reaction Hf(N(CH3)2)3* → Hf(N(CH3)2)2* + N(CH3)2* on Si-terminated HfSi(210) (axes b < c < a)
functional: RPBE//rev-vdW-DF2
remark: the saddle has no imaginary mode on a rigid slab
activation energy from the adsorbed reactant: 1.11 eV

hexagonal La₂O₃ in P3̄m1, Co at an interstitial site (Coᵢ)
functional: DFT (r2SCAN)
cobalt Bader net charge at a total defect charge of +3: 1.29 e
cobalt Bader net charge at a total defect charge of +2: 1.18 e
cobalt Bader net charge at a total defect charge of +1: 0.75 e
cobalt Bader net charge at a total defect charge of -1: -0.07 e
cobalt Bader net charge at a total defect charge of -2: -0.09 e

Y₂Si₂O₇ (amorphous), one triplet O2 molecule, at one cell's bottleneck, in a ring of 2 Y, 3 Si and 5 O atoms, centred 1.28 Å from the nearest atom of the undisturbed glass, closest contact O to O 2.30 Å
functional: transition-state theory on r²SCAN+rVV10
remark: not checked against measurements; a learned potential made the glass; bonds of the glass change; the search can miss sites where the gas takes an electron or reacts; the gas is partly an ion, which semilocal DFT favours; a lower path may be missing; uncertain by an order of magnitude or more; a real film may be far more permeable
log10 of that cell's dilute-gas permeability in mol/(m s Pa) at 25 °C: -65.0
log10 of that cell's dilute-gas permeability in mol/(m s Pa) at 200 °C: -46.8
log10 of that cell's dilute-gas permeability in mol/(m s Pa) at 400 °C: -37.6
log10 of that cell's dilute-gas permeability in mol/(m s Pa) at 900 °C: -28.1

a-InGaZnO (In:Ga:Zn = 3:2:1), In atom (bonded to 5 O; to 6 O without the defect; 3.83 Å from the defect) at an O vacancy (charge 0; the missing O was bonded to 1 In and 2 Ga; nearest metals In at 1.7 Å, Ga at 1.8 Å, Ga at 2.6 Å, Ga at 3.1 Å and In at 3.8 Å)
functional: DFT (r2SCAN)
remark: not checked against measurements; a learned potential made the glass; with the core hole its sign may differ
initial-state contribution to the In 1s binding energy shift from the average over In atoms in the defect-free film: 0.37 eV
In 1s binding energy shift in the initial-state approximation, relative to the same atom without the defect: 0.19 eV

amorphous Ga2O3, reaction Ga-O + H2 → Ga-H + H-O of one molecule with one Ga-O bond, at one 1.84 Å bond picked as typical, with the attacked Ga bonded to 5 O, and the leaving O to 3 Ga at angles of 99° and 129° to the bond
functional: PBE0-D3(BJ) on r²SCAN+rVV10 geometries
remark: a learned potential made the glass; reducing the cations instead may be far more favourable; the attacked bond doesn't fully break
calculated HOMO–LUMO gap of the transition-state cell at Γ: 4.45 eV
calculated E_g(Γ) of the product cell: 4.51 eV

gas-phase ion-pair formation e⁻ + HfBr(NMe2) → HfBr⁻ + NMe2⁺ (rearranged) + e⁻
functional: r²SCAN-D4//ωB97X-D3(BJ)
remark: not checked against measurements; the spin-orbit correction may lower a closed shell slightly too much
E_th (thermochemical, 0 K): 9.30 eV

the reaction Mo(C6H6)2* → Mo(C6H6)* + C6H6* on Mo(321)
functional: optB88-vdW//rev-vdW-DF2
remark: the same calculation in rev-vdW-DF2 missed its lab check; an adsorbate's ring lies on the surface, and has nearly left its metal; close to its periodic image, so may depend on the cell's size; the barrier may be too low, as DFT didn't follow the whole path; DFT didn't follow the whole path; an earlier saddle may be higher
activation energy from the adsorbed reactant: 0.15 eV

α-cristobalite SiO₂(101) with 4.9 Q3 silanols (single Si-OH) per nm², reaction O-H* + Sb(NMe2)3 → O-Sb(NMe2)2* + HNMe2 (first ligand exchange), 1.63 nm² surface cell
functional: rev-vdW-DF2//r²SCAN+rVV10
remark: not checked against measurements
adsorption energy before reaction, E(adsorbed) − E(separated): -0.97 eV
energy of the separated products relative to the separated reactants: -1.10 eV
reaction energy to the adsorbed product state, referenced to the separated reactants, before desorption: -1.07 eV
energy needed to release the adsorbed product into the gas phase: -0.03 eV